r2SCAN, from the optical spectrum gives ZrMoN (P4/nmm, #129) (wavelength: 633, thickness: 10) a plasma frequency of the Drude term of 5.03 eV.